Calculated properties

r2SCAN+rVV10 with HSE06 band edges predicts that RbLuSe₂(101̄1) contacted by NdS(100) (remark: this method failed a lab check: a barrier's change between two metals on one substrate; 4f levels left out) has an electron barrier of 0.106 eV and a hole barrier of 2.55 eV. r2SCAN+rVV10 with HSE06 band edges gives the KNbO₃(100)/BaSnO₃(100) interface a valence offset (film less substrate) of -1.05 eV and a conduction offset (film less substrate) of -0.343 eV. r2SCAN+rVV10 with HSE06 band edges predicts that the NdOBr(001)/MgGeAs₂(100) interface (remark: 4f levels left out) has a valence offset (film less substrate) of -2.58 eV and a conduction offset (film less substrate) of 1.41 eV. r2SCAN+rVV10 gives bilayer LuCl(OH)₂ (space group 62) (remark: this method failed a lab check: normal stiffness) a normal stiffness of 165 GPa/nm. derived from HSE06 and from an estimate of the branch point (r2SCAN) gives monoclinic Ca₂CdAs₂ (space group Cm) a shifted height of the branch point above the valence-band top of 0.478 eV. r2SCAN+rVV10 gives a film of CoAl(110) on Sb(011̄5), fit 3 a work of separation of 1.74 J/m², a shortest distance across of 2.44 Å and a contact potential of 0.836 eV. r2SCAN+rVV10 predicts that a film of Pd(111) on Cu₂HgSiS₄(010) has a shortest distance across of 2.30 Å and an interface dipole of 0.312 eV. r2SCAN+rVV10 gives a film of Au(111) on Ge₂Sb₂Te₅(0001) a shortest distance across of 2.80 Å and an interface dipole of 0.908 eV.